Relaxed structures from a DFT study of these cases:
- an O vacancy with added H and OH near the interface of HfO2/SiO2 on Si(001)
- an O vacancy near the interface of HfO2/SiO2 on Si(001)

They can include metastable forms and reference structures, such as a clean host or a free molecule. Learned potentials proposed many of the starting structures, and made any amorphous part.

A periodic cell (H6Hf33O130Si122, charge +1, net moment 1 μB), relaxed in r2SCAN:
291
Lattice="10.8885 0 0 0 10.8885 0 1.0762 -0.3654 37.9438" pbc="T T T"
O 2.859 2.738 0.136
O 8.322 8.121 0.191
Si 9.468 9.275 0.243
Si 4.04 3.863 0.266
Si 1.596 1.741 0.398
Si 2.013 7.052 0.354
Si 4.112 9.392 0.389
Si 7.52 1.804 0.543
Si 7.206 6.976 0.476
Si 9.191 3.584 0.578
Si 0.252 8.153 1.515
Si 2.833 0.056 1.584
Si 5.683 2.787 1.626
Si 8.493 0.028 1.693
Si 3.038 5.47 1.701
Si 5.639 8.202 1.72
Si 0.106 2.772 1.835
Si 8.316 5.388 1.772
Si 4.279 1.383 2.944
Si 1.568 4.166 3.047
Si 9.795 6.799 2.965
Si 1.538 9.536 2.97
Si 7.041 9.58 3.021
Si 6.934 4.107 3.133
Si 4.351 6.811 3.107
Si 9.79 1.302 3.174
Si 2.936 2.742 4.345
Si 8.415 8.17 4.335
Si 5.634 0.035 4.354
Si 8.353 2.712 4.417
Si 0.219 5.498 4.413
Si 2.918 8.196 4.36
Si 5.654 5.471 4.509
Si 0.266 10.84 4.466
Si 9.738 4.099 5.747
Si 4.292 9.55 5.734
Si 1.616 1.376 5.758
Si 6.982 1.369 5.756
Si 4.256 4.084 5.773
Si 7.075 6.839 5.771
Si 1.572 6.852 5.755
Si 9.741 9.501 5.766
Si 2.958 0.024 7.135
Si 8.363 -0.001 7.08
Si 0.219 2.732 7.094
Si 5.638 2.734 7.115
Si 2.913 5.475 7.102
Si 8.4 5.454 7.143
Si 0.211 8.165 7.139
Si 5.679 8.195 7.093
Si 9.717 1.367 8.433
Si 4.313 6.816 8.439
Si 4.318 1.383 8.506
Si 1.563 4.114 8.457
Si 6.998 4.088 8.476
Si 9.753 6.813 8.517
Si 1.574 9.537 8.475
Si 7.031 9.547 8.474
Si 5.699 0.018 9.847
Si 11.051 -0.003 9.795
Si 8.348 2.7 9.818
Si 2.949 2.788 9.812
Si 5.639 5.456 9.832
Si 2.986 8.185 9.803
Si 11.11 5.441 9.859
Si 8.371 8.185 9.853
Si 1.553 1.387 11.052
Si 4.309 4.113 11.247
Si 9.685 4.073 11.159
Si 1.651 6.809 11.153
Si 6.983 6.824 11.192
Si 4.35 9.545 11.185
Si 9.715 9.546 11.236
Si 7.037 1.342 11.264
Si 2.945 0.088 12.384
Si 11.056 2.665 12.419
Si 8.321 5.447 12.521
Si 11.194 8.187 12.459
Si 5.651 2.706 12.601
Si 2.97 5.51 12.619
Si 5.677 8.177 12.623
Si 8.351 -0.036 12.705
Si 1.486 4.065 13.725
Si 9.82 6.807 13.729
Si 1.66 9.606 13.742
Si 9.796 1.344 13.934
Si 4.217 1.364 13.898
Si 6.998 4.065 13.968
Si 4.259 6.95 14.067
Si 6.895 9.556 14.145
H 9.045 7.806 14.528
Si 2.58 2.545 15.076
Si 10.892 5.234 15.066
Si 0.547 0.181 15.174
Si 8.705 2.97 15.191
Si 5.013 10.491 15.231
Si 5.779 5.637 15.272
Si 3.257 8.801 15.251
O 1.566 1.382 15.623
O 9.711 4.207 15.662
O 7.245 6.556 15.779
H 8.041 6.003 15.906
H 0.761 5.871 16.164
Si 7.478 8.278 16.214
O 3.035 3.356 16.409
O 8.178 2.191 16.523
H 5.348 0.032 16.619
O 11.168 10.244 16.569
O 5.127 5.425 16.738
O 2.458 8.66 16.704
O 8.814 8.1 17.112
Si 1.256 9.379 17.56
O 6.474 3.557 17.871
Si 7.854 2.712 18.029
Si 2.572 3.399 17.966
O 9.992 5.924 18.018
O 1.049 4.006 18.076
Si 5.312 4.646 18.154
O 11.194 8.26 18.246
Si 9.775 7.504 18.31
O 9.217 3.478 18.5
O 2.663 1.913 18.563
O 3.817 4.225 18.636
Si 10.488 4.504 18.682
O 1.938 10.287 18.702
O 7.431 1.5 18.978
O 5.963 5.58 19.298
Si 2.06 0.786 19.545
O 8.996 7.728 19.72
O 11.452 1.316 19.906
O 6.684 10.064 20
O 10.716 4.763 20.242
Si 7.534 0.548 20.278
O 9.136 0.282 20.438
Si 6.398 5.209 20.83
O 2.938 0.602 20.877
Si 10.39 1.058 21.077
O 7.84 4.544 21.078
Si 9.193 8.013 21.312
O 5.281 4.182 21.438
Hf 5.995 8.818 21.359
O 6.405 6.684 21.517
O 10.365 8.985 21.616
O 7.077 1.216 21.662
O 3.242 5.771 21.669
O 10.024 2.44 21.915
Hf 9.714 4.479 21.871
O 4.141 8.236 21.851
O 9.329 6.598 22.142
O 7.855 8.597 22.121
O 2.858 3.152 22.168
Si 3.884 4.383 22.201
O 1.544 7.717 22.158
O 11.048 0.304 22.35
Si 3.009 7.204 22.373
O 5.372 10.303 22.597
Hf 3.158 1.052 22.801
O 11.295 4.827 23.16
Hf 0.701 9.254 23.152
O 2.591 9.971 23.293
Hf 7.575 6.659 23.38
Hf 6.579 0.861 23.562
O 4.905 1.976 23.601
O 1.597 1.826 23.745
O 6.465 5.023 23.823
O 3.835 4.619 23.856
Hf 10.438 1.551 23.985
O 8.409 1.99 24.019
O 8.858 4.87 23.97
O 3.346 7.233 24.047
O 5.869 7.639 24.043
Hf 1.848 3.84 24.193
Hf 4.428 9.221 24.16
O 11.464 7.841 24.674
O 10.641 10.611 24.746
Hf 10.429 6.046 24.753
O 8.734 7.469 24.815
O 6.222 10.159 24.906
Hf 7.496 3.616 25.026
Hf 5.032 5.936 24.994
O 3.718 0.343 25.07
O 11.002 3.086 25.27
O 1.38 5.493 25.478
O 6.58 1.682 25.562
Hf 4.54 2.209 25.744
O 2.717 3.023 25.912
O 5.582 4.023 25.931
Hf 2.154 7.327 26.027
O 3.714 8.783 26.052
O 6.701 6.279 26.32
O 3.757 6.034 26.515
O 8.601 9.781 26.537
O 9.795 6.003 26.625
Hf 6.816 -0.239 26.778
Hf 8.296 7.599 26.81
Hf 10.518 10.43 26.807
O 1.454 0.785 26.857
O 7.993 3.766 26.913
O 1.277 9.129 26.882
Hf 3.014 10.484 26.928
O 9.92 1.464 27.036
Hf 0.936 2.724 27.176
O 4.69 0.894 27.365
O 6.496 8.816 27.566
Hf 6.507 4.924 27.899
O 9.968 7.954 28.037
O 1.945 6.913 28.082
O 7.266 1.139 28.203
O 10.386 3.92 28.212
O 2.24 3.798 28.329
Hf 8.874 2.502 28.388
O 4.904 3.669 28.449
Hf 3.376 5.477 28.504
O 8.018 6.182 28.554
Hf 9.951 5.859 28.767
O 5.223 6.392 28.852
O 2.764 9.731 28.881
O 10.616 10.343 28.882
Hf 0.83 8.519 28.99
Hf 5.596 1.888 29.213
O 0.92 1.874 29.35
O 7.296 3.479 29.408
Hf 5.762 8.331 29.399
O 5.409 10.487 29.663
O 3.726 1.514 29.903
O 11.07 6.939 30.122
Hf 2.352 2.973 30.21
O 9.275 1.891 30.281
O 2.907 5.116 30.388
O 7.378 8.203 30.375
Hf 3.609 10.371 30.531
Hf 10.895 0.497 30.595
O 9.531 4.677 30.742
O 4.399 8.475 30.894
O 0.91 9.369 30.894
O 5.845 2.511 31.241
Hf 7.922 3.252 31.402
O 1.939 0.866 31.608
O 1.047 3.696 31.656
Si 7.704 8.408 31.944
Si 10.57 4.513 31.961
O 3.493 3.383 32.078
O 7.064 4.936 32.075
Hf 11.157 7.872 32.144
O 9.165 7.847 32.21
O 9.873 0.1 32.282
O 2.388 7.217 32.261
O 7.454 9.957 32.309
Si 4.824 2.602 32.514
Hf 2.508 5.19 32.464
O 7.798 1.713 32.633
O 11.228 5.82 32.63
O 3.201 9.842 32.701
O 6.492 7.596 32.761
Si 8.398 0.251 32.921
O 4.255 1.117 32.884
O 4.715 5.947 32.948
Si 2.739 0.479 32.995
Hf 4.049 7.957 32.962
O 9.747 3.598 33.061
Si 6.365 5.943 33.093
O 5.437 3.318 33.845
O 11.194 8.726 33.932
O 1.916 0.782 34.316
O 2.425 5.201 34.426
O 8.25 0.067 34.544
O 7.177 5.838 34.506
Si 9.97 3.443 34.721
O 3.405 7.622 34.82
O 11.496 2.888 35.063
O 9.25 7.471 35.241
O 3.478 2.545 35.328
O 8.777 2.515 35.256
O 9.63 4.917 35.279
Si 1.945 1.965 35.434
Si 5.105 2.801 35.37
Si 2.43 6.457 35.439
Si 10.747 8.142 35.358
O 6.188 1.573 35.527
Si 8.477 6.064 35.464
Si 7.801 1.245 35.552
O 11.814 6.987 35.741
O 5.433 3.814 36.61
O 10.797 9.234 36.595
O 1.852 1.279 36.903
O 2.863 5.885 36.903
O 7.857 5.998 36.967
O 8.152 0.78 37.052
H 5.84 9.598 37.125
H 10.763 3.648 37.2
O 4.107 7.889 37.864

A periodic cell (H6Hf33O130Si122, charge +2), relaxed in r2SCAN:
291
Lattice="10.8885 0 0 0 10.8885 0 1.0762 -0.3654 37.9438" pbc="T T T"
O 2.849 2.755 0.178
Si 4.033 3.873 0.247
O 8.32 8.133 0.229
Si 9.465 9.283 0.22
Si 2.01 7.055 0.325
Si 1.585 1.75 0.385
Si 4.111 9.406 0.376
Si 7.518 1.814 0.518
Si 7.204 6.979 0.459
Si 9.193 3.6 0.562
Si 0.25 8.158 1.528
Si 2.833 0.066 1.596
Si 5.682 2.794 1.637
Si 8.485 0.04 1.696
Si 3.029 5.479 1.71
Si 5.634 8.212 1.722
Si 0.094 2.782 1.842
Si 8.317 5.393 1.782
Si 4.274 1.394 2.945
Si 1.562 4.171 3.04
Si 9.789 6.808 2.965
Si 1.531 9.547 2.971
Si 7.037 9.588 3.012
Si 6.928 4.118 3.136
Si 4.341 6.824 3.101
Si 9.779 1.312 3.174
Si 5.633 0.043 4.37
Si 8.347 2.723 4.439
Si 2.93 2.751 4.366
Si 0.211 5.501 4.429
Si 2.911 8.207 4.38
Si 8.406 8.181 4.354
Si 0.254 -0.04 4.481
Si 5.641 5.481 4.52
Si 4.287 9.561 5.742
Si 1.603 1.385 5.767
Si 6.978 1.374 5.768
Si 4.25 4.095 5.785
Si 9.733 4.107 5.76
Si 1.566 6.856 5.764
Si 7.057 6.85 5.778
Si 9.732 9.511 5.778
Si 8.358 0.008 7.116
Si 0.213 2.739 7.129
Si 5.632 2.741 7.139
Si 2.905 5.481 7.135
Si 5.664 8.204 7.129
Si 2.949 0.033 7.154
Si 8.388 5.466 7.157
Si 11.088 8.171 7.16
Si 4.307 1.39 8.518
Si 9.713 1.375 8.466
Si 1.556 4.123 8.488
Si 6.996 4.098 8.483
Si 4.297 6.823 8.472
Si 9.736 6.822 8.527
Si 1.565 9.545 8.482
Si 7.02 9.556 8.5
Si 11.05 -0.01 9.835
Si 2.952 8.197 9.845
Si 5.682 0.034 9.881
Si 8.345 2.725 9.856
Si 2.945 2.79 9.85
Si 5.642 5.456 9.863
Si 11.089 5.453 9.889
Si 8.363 8.188 9.889
Si 1.552 1.384 11.082
Si 9.673 4.102 11.204
Si 1.591 6.837 11.19
Si 6.978 6.823 11.218
Si 4.338 9.54 11.201
Si 7.025 1.375 11.278
Si 4.311 4.114 11.272
Si 9.703 9.549 11.27
Si 2.943 0.084 12.441
Si 11.049 2.663 12.46
Si 2.95 5.528 12.604
Si 8.316 5.47 12.604
Si 5.66 8.176 12.639
Si 11.116 8.165 12.574
Si 8.31 -0.026 12.703
Si 5.671 2.737 12.668
Si 1.514 4.072 13.711
Si 1.641 9.599 13.776
Si 4.275 1.322 13.939
Si 9.78 1.32 13.937
Si 9.724 6.824 13.917
Si 6.997 4.122 14.048
Si 4.227 6.927 14.052
Si 6.97 9.474 14.134
Si 2.62 2.554 15.076
Si 10.926 5.204 15.1
Si 0.545 0.186 15.233
Si 8.724 2.962 15.222
H 9.679 9.5 15.176
Si 3.271 8.788 15.259
Si 5.096 10.417 15.259
Si 5.784 5.736 15.354
Si 8.718 8.369 15.38
O 1.553 1.426 15.555
O 9.837 4.09 15.668
O 7.009 6.765 15.832
H 0.834 5.831 16.175
O 3.041 3.35 16.416
O 8.18 2.171 16.531
H 5.398 -0.044 16.654
O 2.511 8.654 16.722
O 11.303 10.344 16.687
O 5.044 5.396 16.755
H 7.069 6.888 16.789
O 8.858 8.064 17.009
Si 1.33 9.365 17.622
O 6.465 3.554 17.836
Si 7.844 2.716 18.032
Si 2.568 3.351 17.977
O 10.035 5.907 17.983
O 1.05 3.958 18.078
Si 5.285 4.613 18.158
Si 9.796 7.494 18.23
O 11.234 8.233 18.216
O 2.659 1.843 18.517
O 9.209 3.479 18.496
O 3.81 4.158 18.671
Si 10.493 4.493 18.67
O 2.027 10.201 18.803
O 7.403 1.52 18.988
O 5.949 5.558 19.285
Si 2.097 0.751 19.567
O 9.007 7.731 19.641
O 0.591 1.269 19.902
O 6.67 10.073 19.987
O 10.724 4.756 20.227
Si 7.533 0.547 20.27
O 9.138 0.283 20.396
Si 6.394 5.202 20.819
O 2.984 0.631 20.895
Si 10.391 1.043 21.055
O 7.837 4.539 21.065
Si 9.205 8.004 21.24
Hf 5.998 8.825 21.347
O 5.286 4.172 21.437
O 6.396 6.683 21.494
O 10.383 8.968 21.56
O 7.1 1.204 21.667
O 3.26 5.774 21.66
O 10.032 2.432 21.887
Hf 9.716 4.474 21.85
O 4.143 8.248 21.859
O 9.328 6.594 22.086
O 1.549 7.708 22.149
O 7.871 8.591 22.065
O 2.857 3.161 22.183
Si 3.893 4.385 22.202
O 11.023 0.288 22.342
Si 3.016 7.203 22.365
O 5.378 10.31 22.591
Hf 3.168 1.057 22.822
O 11.295 4.828 23.145
Hf 0.694 9.246 23.122
Hf 7.588 6.663 23.34
O 2.581 9.972 23.288
Hf 6.584 0.866 23.559
O 4.918 1.991 23.603
O 1.586 1.826 23.733
O 6.473 5.035 23.814
O 3.842 4.627 23.856
O 8.862 4.879 23.945
Hf 10.434 1.552 23.963
O 8.409 2.007 24.008
O 3.351 7.233 24.041
O 5.881 7.646 24.019
Hf 4.431 9.217 24.137
Hf 1.849 3.843 24.176
Hf 10.433 6.046 24.736
O 11.463 7.842 24.657
O 10.635 10.615 24.735
O 8.735 7.469 24.79
O 6.219 10.163 24.901
Hf 7.504 3.627 25.012
Hf 5.042 5.95 24.98
O 3.717 0.359 25.053
O 10.998 3.093 25.257
O 1.383 5.496 25.467
O 6.589 1.687 25.563
Hf 4.549 2.225 25.739
O 2.718 3.024 25.899
O 5.591 4.035 25.925
Hf 2.155 7.333 26.007
O 3.716 8.79 26.034
O 6.7 6.29 26.317
O 3.761 6.042 26.505
O 8.602 9.782 26.524
O 9.789 6.004 26.609
Hf 6.819 -0.236 26.766
O 1.452 0.792 26.849
Hf 8.298 7.602 26.785
Hf 10.519 10.435 26.786
O 7.995 3.772 26.906
O 1.277 9.134 26.865
Hf 3.016 10.492 26.902
O 9.921 1.468 27.029
Hf 0.933 2.73 27.151
O 4.688 0.899 27.357
O 6.499 8.82 27.559
Hf 6.505 4.929 27.885
O 9.972 7.954 28.02
O 1.936 6.912 28.067
O 7.265 1.139 28.201
O 10.386 3.924 28.206
O 2.237 3.8 28.318
Hf 8.871 2.507 28.372
O 4.901 3.667 28.436
Hf 3.372 5.483 28.481
O 8.019 6.182 28.546
Hf 9.951 5.866 28.743
O 5.218 6.393 28.846
O 2.767 9.727 28.858
O 10.615 10.345 28.872
Hf 0.832 8.525 28.967
Hf 5.593 1.887 29.196
O 0.919 1.876 29.35
O 7.289 3.48 29.401
Hf 5.765 8.332 29.383
O 5.4 10.483 29.653
O 3.726 1.513 29.904
O 11.062 6.951 30.117
Hf 2.352 2.976 30.193
O 9.268 1.892 30.275
O 2.903 5.126 30.377
O 7.379 8.21 30.369
Hf 3.597 10.367 30.509
Hf 10.892 0.501 30.577
O 9.527 4.674 30.743
O 4.399 8.473 30.89
O 0.927 9.374 30.88
O 5.85 2.503 31.237
Hf 7.922 3.251 31.381
O 1.939 0.87 31.608
O 1.052 3.703 31.649
Si 7.704 8.419 31.935
Si 10.573 4.516 31.952
O 3.498 3.392 32.068
O 7.07 4.934 32.077
Hf 11.155 7.875 32.111
O 9.164 7.862 32.216
O 9.877 0.098 32.276
O 2.387 7.225 32.258
O 7.449 9.967 32.308
Hf 2.507 5.197 32.437
Si 4.825 2.607 32.501
O 7.808 1.726 32.646
O 11.227 5.826 32.622
O 3.212 9.849 32.702
O 6.495 7.602 32.757
Si 8.403 0.258 32.908
O 4.252 1.136 32.912
O 4.717 5.952 32.943
Hf 4.054 7.965 32.937
Si 2.743 0.484 32.987
O 9.763 3.601 33.067
Si 6.366 5.949 33.079
O 5.434 3.329 33.839
O 11.207 8.721 33.922
O 1.921 0.786 34.316
O 2.421 5.2 34.415
O 8.259 0.07 34.541
O 7.176 5.845 34.504
Si 9.977 3.449 34.713
O 3.414 7.628 34.819
O 11.499 2.896 35.084
O 8.791 2.522 35.276
Si 5.106 2.805 35.35
O 9.633 4.919 35.29
O 9.257 7.475 35.257
Si 10.759 8.139 35.336
Si 1.947 1.97 35.422
O 3.481 2.549 35.356
Si 8.48 6.066 35.446
Si 2.437 6.462 35.41
Si 7.806 1.253 35.531
O 6.193 1.586 35.532
O 11.826 6.997 35.759
O 5.43 3.816 36.608
O 10.795 9.236 36.587
O 1.849 1.284 36.903
O 2.872 5.885 36.889
O 8.14 0.782 37.047
O 7.861 6.003 36.962
H 5.833 9.612 37.112
H 10.786 3.687 37.202
O 4.101 7.902 37.88

A periodic cell (H6Hf33O130Si122, charge +3, net moment 1 μB), relaxed in r2SCAN:
291
Lattice="10.8885 0 0 0 10.8885 0 1.0762 -0.3654 37.9438" pbc="T T T"
O 2.854 2.759 0.194
Si 4.039 3.873 0.231
O 8.332 8.131 0.247
Si 9.473 9.281 0.207
Si 2.024 7.05 0.308
Si 1.592 1.748 0.374
Si 7.214 6.974 0.449
Si 4.127 9.405 0.358
Si 7.531 1.813 0.499
Si 9.209 3.599 0.543
Si 0.265 8.156 1.53
Si 2.848 0.064 1.588
Si 5.695 2.793 1.635
Si 8.494 0.041 1.698
Si 3.039 5.478 1.715
Si 5.646 8.212 1.719
Si 0.1 2.782 1.841
Si 8.333 5.385 1.775
Si 4.287 1.392 2.934
Si 1.573 4.166 3.033
Si 9.803 6.803 2.953
Si 1.547 9.547 2.963
Si 7.051 9.584 3.007
Si 6.943 4.116 3.129
Si 4.355 6.825 3.097
Si 9.79 1.311 3.172
Si 5.645 0.044 4.366
Si 2.944 2.746 4.364
Si 8.358 2.723 4.44
Si 0.222 5.498 4.427
Si 2.924 8.209 4.38
Si 8.423 8.174 4.35
Si 0.27 -0.043 4.476
Si 5.657 5.476 4.517
Si 4.301 9.562 5.739
Si 1.617 1.38 5.763
Si 6.989 1.374 5.763
Si 4.264 4.091 5.778
Si 9.745 4.106 5.757
Si 7.077 6.843 5.772
Si 1.579 6.854 5.757
Si 9.75 9.505 5.77
Si 8.371 0.001 7.101
Si 0.226 2.736 7.119
Si 5.644 2.739 7.137
Si 2.92 5.479 7.123
Si 5.686 8.202 7.114
Si 2.963 0.03 7.155
Si 8.403 5.46 7.163
Si 0.216 8.168 7.158
Si 9.722 1.371 8.449
Si 4.323 1.388 8.519
Si 1.571 4.119 8.473
Si 7.005 4.092 8.489
Si 4.321 6.821 8.451
Si 9.757 6.817 8.529
Si 1.582 9.539 8.486
Si 7.038 9.551 8.488
Si 11.056 -0.004 9.817
Si 8.353 2.703 9.845
Si 2.955 2.792 9.839
Si 2.991 8.19 9.827
Si 5.705 0.024 9.87
Si 11.115 5.444 9.88
Si 5.646 5.46 9.857
Si 8.376 8.187 9.877
Si 1.557 1.389 11.066
Si 9.688 4.081 11.177
Si 1.656 6.812 11.169
Si 6.989 6.829 11.213
Si 4.358 9.546 11.2
Si 7.04 1.347 11.286
Si 4.316 4.117 11.267
Si 9.718 9.547 11.255
Si 2.951 0.093 12.407
Si 11.06 2.665 12.441
Si 11.194 8.182 12.484
Si 5.659 2.715 12.633
Si 8.327 5.45 12.552
Si 2.974 5.514 12.639
Si 5.682 8.184 12.646
Si 8.35 -0.039 12.726
Si 1.49 4.07 13.735
Si 1.668 9.602 13.75
Si 9.825 6.804 13.762
Si 9.8 1.337 13.944
Si 4.223 1.366 13.918
Si 7.008 4.073 13.999
Si 4.265 6.955 14.08
Si 6.898 9.555 14.171
H 9.05 7.811 14.543
Si 2.58 2.55 15.096
Si 10.905 5.229 15.098
Si 0.55 0.171 15.194
Si 8.715 2.957 15.218
Si 5.778 5.643 15.305
Si 3.26 8.802 15.273
Si 5.018 10.497 15.255
O 1.562 1.38 15.613
O 9.736 4.183 15.663
O 7.234 6.569 15.82
H 7.979 6.009 16.116
H 0.785 5.868 16.184
Si 7.476 8.293 16.255
O 3.023 3.369 16.414
O 8.18 2.168 16.529
H 5.36 0.041 16.639
O 11.172 10.224 16.57
O 5.093 5.43 16.745
O 2.457 8.648 16.707
O 8.819 8.111 17.121
Si 1.257 9.364 17.581
O 6.479 3.577 17.817
Si 7.841 2.71 18.038
Si 2.56 3.395 17.982
O 9.969 5.914 17.989
O 1.04 4.007 18.071
Si 5.305 4.641 18.164
O 11.199 8.235 18.244
Si 9.775 7.49 18.326
O 2.652 1.899 18.541
O 9.21 3.472 18.488
O 3.815 4.21 18.644
Si 10.476 4.502 18.686
O 1.941 10.28 18.703
O 7.382 1.514 18.981
O 5.968 5.574 19.291
Si 2.059 0.783 19.55
O 8.986 7.711 19.718
O 11.451 1.314 19.895
O 6.678 10.056 19.983
O 10.704 4.785 20.234
Si 7.523 0.541 20.272
O 9.131 0.295 20.389
Si 6.398 5.209 20.832
O 2.945 0.6 20.869
Si 10.378 1.059 21.06
O 7.839 4.54 21.061
Si 9.188 8.012 21.313
O 5.279 4.181 21.426
Hf 5.988 8.821 21.36
O 6.407 6.687 21.508
O 10.367 8.984 21.584
O 7.083 1.2 21.661
O 3.238 5.767 21.657
O 4.136 8.232 21.836
O 10.015 2.443 21.892
Hf 9.706 4.479 21.874
O 9.324 6.6 22.142
O 1.539 7.715 22.142
O 7.853 8.603 22.117
O 2.858 3.147 22.157
Si 3.882 4.38 22.192
O 11.023 0.3 22.335
Si 3.003 7.2 22.36
O 5.358 10.307 22.59
Hf 3.16 1.051 22.8
O 11.292 4.827 23.147
Hf 0.695 9.251 23.134
O 2.582 9.97 23.281
Hf 7.569 6.663 23.379
Hf 6.575 0.857 23.561
O 4.905 1.979 23.597
O 1.589 1.823 23.728
O 3.831 4.616 23.846
O 6.461 5.023 23.814
Hf 10.43 1.549 23.971
O 8.403 1.992 24.008
O 8.854 4.867 23.957
O 3.339 7.23 24.035
O 5.862 7.64 24.031
Hf 1.843 3.838 24.179
Hf 4.418 9.218 24.151
Hf 10.426 6.045 24.742
O 11.459 7.839 24.658
O 10.637 10.61 24.734
O 8.732 7.469 24.808
O 6.213 10.155 24.899
Hf 7.492 3.615 25.016
Hf 5.025 5.935 24.982
O 3.71 0.345 25.057
O 10.996 3.086 25.256
O 1.375 5.49 25.468
O 6.577 1.678 25.559
Hf 4.536 2.213 25.735
O 2.71 3.021 25.9
O 5.577 4.024 25.925
Hf 2.145 7.327 26.011
O 3.706 8.781 26.041
O 6.696 6.277 26.31
O 3.751 6.034 26.506
O 8.596 9.778 26.526
O 9.789 5.998 26.615
Hf 6.812 -0.245 26.767
Hf 8.29 7.597 26.798
Hf 10.512 10.431 26.789
O 1.446 0.787 26.852
O 7.987 3.762 26.907
O 1.268 9.127 26.868
Hf 3.008 10.486 26.909
O 9.915 1.464 27.023
Hf 0.927 2.725 27.154
O 4.679 0.896 27.358
O 6.496 8.808 27.557
Hf 6.498 4.922 27.885
O 9.963 7.947 28.028
O 1.928 6.904 28.069
O 7.259 1.131 28.198
O 10.379 3.914 28.208
O 2.232 3.793 28.321
Hf 8.865 2.498 28.372
O 4.894 3.664 28.442
Hf 3.366 5.477 28.484
O 8.012 6.174 28.547
Hf 9.945 5.856 28.745
O 5.212 6.387 28.844
O 2.758 9.718 28.862
O 10.609 10.339 28.872
Hf 0.825 8.517 28.968
Hf 5.587 1.882 29.191
O 0.914 1.869 29.352
O 7.284 3.471 29.4
Hf 5.763 8.323 29.384
O 5.394 10.469 29.646
O 3.723 1.503 29.908
O 11.057 6.942 30.121
Hf 2.349 2.967 30.193
O 9.26 1.882 30.277
O 2.897 5.119 30.379
O 7.378 8.202 30.369
Hf 3.594 10.357 30.508
Hf 10.887 0.494 30.577
O 9.522 4.664 30.745
O 4.396 8.463 30.891
O 0.919 9.367 30.88
O 5.849 2.49 31.236
Hf 7.917 3.24 31.378
O 1.936 0.861 31.61
O 1.05 3.693 31.651
Si 7.701 8.413 31.934
Si 10.57 4.507 31.951
O 3.496 3.384 32.068
O 7.068 4.925 32.078
Hf 11.151 7.864 32.104
O 9.161 7.856 32.225
O 9.875 0.092 32.279
O 2.384 7.216 32.26
O 7.443 9.961 32.307
Hf 2.504 5.189 32.432
Si 4.823 2.597 32.495
O 11.223 5.816 32.625
O 7.805 1.722 32.657
O 3.212 9.841 32.703
O 6.491 7.595 32.757
Si 8.399 0.25 32.905
O 4.25 1.13 32.92
O 4.715 5.943 32.946
Hf 4.053 7.957 32.931
Si 2.741 0.475 32.986
O 9.763 3.591 33.069
Si 6.363 5.942 33.075
O 5.435 3.321 33.834
O 11.215 8.71 33.92
O 1.922 0.778 34.318
O 2.415 5.188 34.417
O 8.258 0.059 34.541
O 7.177 5.84 34.503
Si 9.977 3.441 34.709
O 3.415 7.621 34.822
O 11.499 2.89 35.089
O 8.796 2.514 35.287
Si 5.107 2.798 35.339
O 9.634 4.91 35.294
O 9.262 7.468 35.265
Si 10.765 8.129 35.329
Si 1.948 1.966 35.414
O 3.483 2.544 35.365
Si 8.483 6.059 35.436
Si 2.438 6.455 35.402
Si 7.806 1.245 35.522
O 6.195 1.583 35.539
O 11.832 6.994 35.775
O 5.432 3.815 36.599
O 10.798 9.233 36.581
O 1.851 1.282 36.903
O 2.88 5.874 36.885
O 8.139 0.77 37.044
O 7.866 5.999 36.96
H 5.848 9.607 37.093
H 10.816 3.696 37.193
O 4.117 7.896 37.88
